| compound | space group | functional | remark | magnetization M [μ_B/atom] | measured |
|---|---|---|---|---|---|
| Fe₂HfCl₁₀ | C2/m | r2SCAN+rVV10 | - | 0.00 | - |
| LuZnIn | P6̄2m | DFT (r2SCAN) | - | 0.00 | - |
| Tl₇V₂O₂Cl₉ | Pmmm | r2SCAN+U+rVV10 | the magnetic order is undecided | 0.20 | - |
| TlLuF₆ | Amm2 | optB86b-vdW | - | 0.00 | - |
| Ni2PdBr6 | C2/m | r2SCAN+rVV10 | - | 0.00 | - |
| CdMnGa₄S₈ | P4̄ | r2SCAN+rVV10 | - | 0.00 | - |
| Co₅B₂P | I4/mcm | DFT (PBE) | - | 0.00 | - |
| KPd₅As₃ | Cmcm | DFT (r2SCAN) | - | 0.00 | - |
| Tl₂CuNiF₆ | P4/mmm | DFT (r2SCAN) | the magnetic order is undecided | 0.00 | - |
| LaIrI | P4/nmm | DFT (r2SCAN) | - | 0.00 | - |
| Ra3SnO4(O2) | Cmmm | hybrid DFT (HSE06) | - | 0.00 | - |
| vanadyl arsenate | P4/n | r2SCAN+U | - | 0.00 | - |
| LiZrTiSi₂ | P4₂/mnm | DFT (PBE) | - | 0.00 | - |
| Ba2SmFe3O8 | P4/mmm | r2SCAN+U | 4f moments left out | 0.00 | - |
| KLaPt₂O₆ | P312 | r2SCAN+rVV10 | - | 0.00 | - |
| lithium ferrite | P4₃32 | r2SCAN+U | the magnetic order is undecided | 0.36 | saturation moment per atom 0.34 μB (absolute saturation, 0 K) |
| BaPbZrO₄ | Cm | hybrid DFT (HSE06) | - | 0.00 | - |
| MnAl₂O₅ | C2/m | r2SCAN+U | the magnetic order is undecided | 0.38 | - |
| RuVO₄ | Cmmm | DFT (PBE) | - | 0.00 | - |
| WBrCl2 | C2/m | r2SCAN+U+rVV10 | - | 0.00 | - |
| Tc₂Be₃B | P6₃/mmc | DFT (r2SCAN) | - | 0.00 | - |
| potassium hexabromoselenate | Fm3̄m | DFT (r2SCAN) | - | 0.00 | - |
| zirconium nitride iodide | Pmmn | DFT (PBE) | - | 0.00 | - |
| K₂NaIF₂ | P2₁/m | DFT (r2SCAN) | - | 0.00 | - |
| Sr₃CrN₃ | P6₃/m | DFT (r2SCAN) | - | 0.00 | - |
| CsMgAs | P6₃/mmc | HSEsol | - | 0.00 | - |
| Cs4VSiP4 | P42/m | DFT (r2SCAN) | the magnetic order is undecided | 0.10 | - |
| beryllium carbonate | Ama2 | r2SCAN0 | - | 0.00 | - |
| VNi₃ | P6₃/mmc | DFT (r2SCAN) | - | 0.03 | - |
| Lu2Pt2In | P4/mbm | DFT (PBE) | - | 0.00 | - |
| K2Nb2WO9 | Cm | DFT (r2SCAN) | - | 0.00 | - |
| Na₂CoO₃ | Cmcm | hybrid DFT (HSE06) | - | 0.00 | - |